Computed values

| crystal | space group | case | method | remark | result |
|---|---|---|---|---|---|
| skutterudite SrRu4Sb12 | - | DFT-r2SCAN optimised crystal structure | r2SCAN + spin-orbit coupling | - | mean Fermi velocity vF 2.63 ×10⁵ m/s |
| O⁻ production by DEA to gas-phase ClO2 with ClO as the neutral fragment | - | - | r2SCAN-D4//ωB97X-D3(BJ) | not checked against measurements | thermochemical threshold Eth(0 K) 1.34 eV |
| lutetium-doped wurtzite GaN (33.3% of cation sites) | - | (0001) thin film under -3% biaxial strain, one quasirandom Ga32Lu16N48 supercell, monodomain state | LDA | not checked against measurements | 33 component of the piezoelectric stress tensor e 0.89 C/m²; 31 component of the piezoelectric stress tensor e -0.61 C/m²; 15 component of the piezoelectric stress tensor e -0.51 C/m²; e31,eff of a substrate-clamped thin film -1.03 C/m² |
| isolated neutral O–Os diatomic system | - | lowest electronic state obtained, classical binary collision, repulsive part of the potential only, energy in the centre-of-mass frame | scalar-relativistic Hartree-Fock | not checked against measurements | momentum-transfer cross section at 100 eV 2.74 Å²; momentum-transfer cross section at 300 eV 1.74 Å²; momentum-transfer cross section at 1000 eV 0.933 Å²; momentum-transfer cross section at 3000 eV 0.455 Å² |
| P42/nmc-phase HfO2 (tetragonal) | - | polar-phase (111) in-plane lattice, ε∥ = 0%, this phase in its lowest-energy epitaxial orientation | r2SCAN+rVV10 | this method missed its lab check | ΔE relative to the polar Pca2_1 film 81.8 meV per formula unit |
| pristine Mo(110) | - | surface Mo atom (bonded to 10 Mo, and to Cl and Al of the adsorbate; 0.1 Å above the adsorbate-free surface's top heavy atom; one of 2 alike) beside reacted AlCl3 (split into AlCl (on Mo) and 2 × Cl (on Mo)), 0.89 nm⁻² coverage | r2SCAN+rVV10 | other products may be lower | length of the shortest molybdenum–molybdenum bond 2.67 Å; maximum Mo–Mo bond length 3.23 Å; distance from surface Mo to the bonded Cl atom of the adsorbate 2.56 Å; distance from surface Mo to the bonded Al atom of the adsorbate 2.65 Å |
| N(ads) on Ni(111) | - | - | rev-vdW-DF2 | - | shortest N–Ni bond length between adsorbate and surface 1.75 Å |
| TaC | Fm-3m | randomly placed Si atoms on Ta sites, 5.8 per 100 lattice sites, or 12% of the Ta sites | r2SCAN on PBEsol geometries | - | electronic density of states at the Fermi energy, N(EF) 0.27 states/(eV atom) |
| oxygen vacancy (V_O) close to the interface between amorphous HfO2 and amorphous InGa3Zn2O8 | - | layer: amorphous HfO2, distance from interface 2: 4.2 Å, bonded atoms: 3 Hf, Fermi level: VBM of a-InGa3Zn2O8, reference: O2 molecules | HSE06 | one site in one model; not converged with the cell's size; a lower structure may be missing; not checked against measurements | formation energy, charge state +2 -1.59 eV |
| amorphous In-Ga-Zn-O (In:Ga:Zn = 3:2:1) | - | O atom (bonded to 3 In and 1 Ga at 1.94 to 2.28 Å), pristine structure from quench run 2 | LAK on r2SCAN geometries | such values missed their lab check; a learned potential made the glass | ¹⁷O C_Q -2.45 MHz |
| diamond-cubic Ge | Fd-3m | vacancy of Ge next to interstitial F, net spin 1 μB at charge 0 and 2 μB at charge -1 | HISS | the spin is unsure; this method missed its lab check | (0/−1) acceptor level above the valence band 0.44 eV; (0/−1) acceptor level below the conduction band 0.62 eV |
| (2×1)-reconstructed Si(100) surface with each dimer atom capped by a single F | - | etch step (*Si)2(*SiF)SiF + MeOH(g) → (*Si)2(*SiF)Si(OCH3) + HF(g) (MeOH replacing F), supercell cross-section 1.18 nm² | transition-state theory on HSE06-D3(BJ)//r2SCAN+rVV10 with a ωB97M-V cluster correction | r2SCAN+rVV10 missed its lab check on barriers | log10 of the elementary-step rate per free surface site in s⁻¹ from the gas at p = 1 Torr and T = 25 °C -4.9; log10 of the elementary-step rate per free surface site in s⁻¹ from the gas at p = 1 Torr and T = 250 °C -2.1; log10 of the elementary-step rate per free surface site in s⁻¹ from the gas at p = 1 Torr and T = 600 °C -0.5; log10 k (k in s⁻¹, reaction from the adsorbed state, 25 °C) -1.5; log10 k (k in s⁻¹, reaction from the adsorbed state, 250 °C) 4.4; log10 k (k in s⁻¹, reaction from the adsorbed state, 600 °C) 7.5 |
| gas-phase ligand exchange Rh(C2H4)2Cp + AlCl3 → Rh(C2H4)2Cl + AlCpCl2 | - | - | transition-state theory with Eckart tunneling on ωB97M-V//ωB97X-D3(BJ) | not checked against measurements; in ωB97M-V at 300 °C it's limited by the products' separation, so only an upper bound; a lower saddle may exist | log10 of the high-pressure-limit rate constant (cm³ molecule⁻¹ s⁻¹) at 100 °C -28.3; log10 of the high-pressure-limit rate constant (cm³ molecule⁻¹ s⁻¹) at 200 °C -24.0; log10 of the high-pressure-limit rate constant (cm³ molecule⁻¹ s⁻¹) at 300 °C -21.3; log10 of the high-pressure-limit rate constant (cm³ molecule⁻¹ s⁻¹) at 400 °C -19.3 |
| a free-standing (010) film of 6 cation layers cut from polar orthorhombic (Pca21) Hf0.5Zr0.5O2 | - | polar axis c, Hf and Zr in alternate planes, with 1 × (3 O replaced by 2 N) on each face per 27 Å² cell | r2SCAN+rVV10 | not checked against measurements; the k-mesh can miss a band edge | electron affinity Eea of the termination with the higher vacuum energy, using the bulk conduction band edge 2.84 eV; Eea relative to the bulk conduction-band edge (face with the lower vacuum energy) 1.46 eV |
| bixbyite In2O3 | Ia-3, No. 206 | nickel substituting for indium, charge -1, spin 1, on the In site with 6 O at a mean 2.18 Å, about S6 symmetry, nucleus: In with 6 O at 2.11 to 2.25 Å, 3.81 Å from the atom with the most spin, mean of 6 alike | DD-PBE0 on HSE06 geometries | - | indium-115 quadrupole coupling constant eQV_zz/h 136 MHz; integrated spin magnetization in the atom's Voronoi volume 0.002 electrons |
| wurtzite ZnO with Mg on 50% of the cation sites | - | (0001) film at 0% biaxial strain, one quasi-random Zn24Mg24O48 cell | PBEsol | not checked against measurements | a 3.255 Å; lattice parameter c 5.155 Å |
| bare cubic TaN(100), distorted | - | O atom (bonded to H and O, and to Ta of the surface) of intact adsorbed H2O2, coverage 0.65 per nm² | r2SCAN ΔSCF on r2SCAN+rVV10 geometries | not checked against measurements; the thin slab distorts; the surface is metastable, as it has a lower form; the slab is probably too thin, so it may be 0.4 eV off; at best metastable, as a reacted form is lower | vacuum-referenced O 1s binding-energy shift ΔEb (adsorbate-free work function φ added) from O attached to H and O in gaseous H2O2 -3.79 eV; initial-state part of the O 1s shift (relative to O bonded to H and O in gaseous H2O2, after adding the adsorbate-free surface's work function) 1.34 eV; final-state (screening) part of the O 1s shift (relative to O bonded to H and O in gaseous H2O2, after adding the adsorbate-free surface's work function) -5.13 eV |
| amorphous In-Zn oxide (In:Zn = 2:1) | - | In atom (bonded to 6 O; 3.46 Å from the defect) at interstitial H (charge -1; as a hydroxyl; nearest metals Zn at 2.6 Å, In at 2.7 Å, In at 2.8 Å, Zn at 2.9 Å and In at 3.1 Å) | r2SCAN | not checked against measurements; a learned potential made the glass; it may ionize in a larger cell; metals trap two of the electrons, and in HSE06 such forms are almost never as stable as charge +1; without the cell's charged background, about 0.2 eV higher per unit of positive charge; with the core hole its sign may differ | initial-state In 1s core-level binding energy shift relative to the In average in the defect-free film -0.28 eV; initial-state contribution to the In 1s binding energy shift, referenced to the same atom with no defect present 0.17 eV |
| a 3-atom Nb cluster on monolayer WSe2 | - | lowest form found, unreacted with the surface | rev-vdW-DF2 | the same calculation in r2SCAN+rVV10 missed its lab check; a cluster changed between flat and heaped in this method | Eb/n relative to isolated adatoms (positive = attractive) 2.11 eV; energy to remove one atom from the cluster as an isolated adatom 3.59 eV; formation energy per atom relative to the bulk metal 3.24 eV |
| non-crystalline SiO2 with 4.1 surface OH groups per square nanometer | - | tricarbonyl(trimethylenemethane)ruthenium adsorbed on a full inhibitor layer of butyltrihydroxysilane (bound by Si(nBu)(OH)3 + H* → SiC4H11O2* + H2O; 2.8 per nm²), in-plane cell area 1.45 nm², pressure of the gas 10 Pa | transition-state theory on optB88-vdW//r2SCAN+rVV10 | not checked against measurements; one patch of a glass that a learned potential made; the slab has a lower form; with estimated vibrations | log10 of the equilibrium fractional coverage of the molecular (non-dissociated) precursor state at 250 °C, ignoring its reactions -5.7 |
| GaN | - | complex of the hydrogen interstitial and lithium substituting for gallium, charge -1, C3v symmetry, local vibrational mode: the 2nd highest of 6, a bend or wag of H across its bond to N, 2-fold degenerate | RPBE at r2SCAN's lattice | - | harmonic wavenumber ν̃ 806 cm^-1 |
| non-crystalline Al2O3 with 7.2 surface OH groups per square nanometer | - | MoOCl4 adsorbed, in-plane cell area 1.11 nm², pressure of the gas 10 Pa | transition-state theory on HSE06-D3(BJ)//r2SCAN+rVV10 | not checked against measurements; includes a surface proton's move; one patch of a glass that a learned potential made; the slab has a lower form | log10 of the equilibrium fractional coverage of the molecular (non-dissociated) precursor state at 250 °C, ignoring its reactions 0.0 |
| tetragonal Ni8Bi8SI | P4, No. 75 | DFT-r2SCAN optimised crystal structure | LAK | - | ρ₀λ product along a (constant mean free path approximation) 73.2 ×10⁻¹⁶ Ω m²; ρλ along the c axis at constant λ 12.9 ×10⁻¹⁶ Ω m²; resistivity × mean free path (constant MFP, based on direction-averaged conductivity) 28.5 ×10⁻¹⁶ Ω m² |
| hydrogenated amorphous silicon carbonitride (SiCN:H) with 39% H (modelled as Si36N22C28H54) | - | reaction Si-C + HBr → Si-Br + H-C of one molecule with one Si-C bond, at one 1.91 Å bond picked as typical, with the attacked Si bonded to 1 N and 3 C, and the leaving C to 4 Si at angles of 99°, 102° and 108° to the bond | r2SCAN on r2SCAN+rVV10 geometries | the same calculation in r2SCAN+rVV10 missed its lab check on reaction energies; the glass is a bond-switching model; the molecule splits at another bond first | energy change on reaction, starting from the free gas and the gas-free glass (negative when favoured) 0.69 eV |
| a rearranged form of amorphous Ta2O5 with OH, after adsorbing 0.8 HF per nm² | - | 1.27 nm² cell | r2SCAN+rVV10 | one patch of a glass that a learned potential made | average Bader charge on added F atoms coordinated to 1 Ta -0.71 e; average F–Ta distance for added F with 1 bonded Ta neighbours 1.915 Å |
| tetragonal Bi2PdO4 | I4cm, No. 108 | DFT-r2SCAN optimised crystal structure | LAK + Boltzmann transport with a constant mean free path | the same calculation in r2SCAN missed its lab check; it has a gap, or nearly one, in some functional, so may be no metal | initial slope dρ_H/dB of the ordinary Hall resistivity for B ∥ a at 295 K (negative if electron-like) 9.45 ×10⁻¹⁰ m³/C; normal Hall coefficient at 295 K in a weak magnetic field parallel to c (negative for n-type conduction) -74.0 ×10⁻¹⁰ m³/C; direction-averaged ordinary low-field Hall coefficient RH at 295 K (negative for electrons) -18.4 ×10⁻¹⁰ m³/C |
| amorphous In-Zn-O with In:Zn = 1:1 | - | Zn atom (bonded to 4 O; 2.97 Å from the defect) at an O vacancy (charge +2; the missing O was bonded to 4 In; nearest metals In at 2.1 Å, In at 2.3 Å, In at 2.3 Å, In at 2.6 Å and Zn at 3.0 Å) | LAK on r2SCAN geometries | such values missed their lab check; a learned potential made the glass | ⁶⁷Zn quadrupole coupling constant (C_Q) -13.0 MHz |
| H/fcc Rh(111) (ordered, one H atom per 1×1 cell) | - | minimal surface repeat unit | r2SCAN + Boltzmann transport | this method missed its lab check; the layer's order was imposed; the layer has no moiré or disorder to scatter from | fraction of drift momentum lost in surface scattering, 1 - p (0 if specular) 0.571; excess resistivity × film thickness per surface, thick-film limit 2.96 μΩ cm nm |
| e + TaO2I → I + TaO2+ + 2e (dissociative ionization, gas phase) | - | - | ωB97M-V//ωB97X-D3(BJ) | not checked against measurements | thermochemical threshold Eth(0 K) 11.77 eV |
| hydroxylated wurtzite ZnO(0001) (5.6 bridging OH/nm²) | - | surface O atom (bonded to H and Zn, and to B of the adsorbate; 0.7 Å above the adsorbate-free surface's top heavy atom) beside reacted BCl3 (split into BCl (on O) and 2 × Cl (on Zn)), 0.92 nm⁻² coverage | HSE06 ΔSCF on r2SCAN+rVV10 geometries | its lab check passed, but had no case like this; the slab has an unscreened polarization field; the slab's own field lowers the top's lines by roughly 0.2 eV against the substrate's; other products may be lower | O 1s core-electron binding energy (CEBE) from the adsorbate-free substrate's vacuum level on a scale anchored to one measured line 536.87 eV; O 1s BE shift from the substrate signal 3.76 eV |
| transition state for diffusion of B into the Ru/Si-terminated CsCl-type RuSi(110) surface | - | 1.4 B/nm², most stable surface site ↔ most stable subsurface site within the top 2.15 Å | rev-vdW-DF2 | - | B vibrational frequency (lower of two transverse modes, frozen lattice) 390 cm^-1; higher of the two B vibrational frequencies perpendicular to the path (host atoms fixed) 695 cm^-1 |
| the gas-phase dissociative ionization e⁻ + InBr3(thf) → InBr3⁺ + THF + 2 e⁻ | - | thf: tetrahydrofuran | PBE0-D3(BJ)//ωB97X-D3(BJ) | not checked against measurements | thermochemical threshold Eth(0 K) 11.05 eV |